scission of surface-bound CHNH₂ into surface-bound NH₂ and CH on Rh(111)
functional: rev-vdW-DF2
remark: not checked against measurements
reaction energy (each species adsorbed separately): -0.42 eV

clean (0001) surface of ruthenium, reaction Et2S → C4H9S* + H* (by C-H scission; Et2S = diethyl sulfide), 1.01 nm² surface unit cell
functional: optB88-vdW//r2SCAN+rVV10
remark: not checked against measurements
reaction energy (from the separated reactants to the adsorbed products, with the surface annealed): -2.25 eV

the reaction H2O* → OH* + H* on Si-terminated Mo5Si3(110)
functional: rev-vdW-DF2
remark: not checked against measurements
reaction energy (each species adsorbed separately): -1.08 eV

surface reaction CNH_ads → CN_ads + H_ads on single-crystal Mo(110)
functional: r2SCAN+rVV10//rev-vdW-DF2
remark: not checked against measurements
reaction energy (each species adsorbed separately): -0.81 eV

a-SiO₂ (4.1 OH/nm²), reaction [C4H7O2]* + Ru(tmm)(CO)3 → [C4H7O2]Ru(tmm)(CO)2* + CO (Ru(tmm)(CO)3 = tricarbonyl(trimethylenemethane)ruthenium) at a full inhibitor layer of butanoic acid (bound by nPrCOOH + OH* → C4H7O2* + H2O; 3.4 per nm²), less one molecule per cell,, 1.45 nm² surface unit cell
functional: optB88-vdW//r2SCAN+rVV10
remark: not checked against measurements; one patch of a glass that a learned potential made; the separated products may be too high; the slab has a lower form
reaction energy (from the separated reactants to the separated products): 0.74 eV

the reaction CH2NH* → CH2N* + H* on Si-terminated Mo3Si(110)
functional: RPBE//rev-vdW-DF2
remark: not checked against measurements
reaction energy (each species adsorbed separately): 0.32 eV

surface reaction SiHBr_ads → SiBr_ads + H_ads on single-crystal W(110)
functional: optB88-vdW//rev-vdW-DF2
remark: not checked against measurements
reaction energy (each species adsorbed separately): -0.49 eV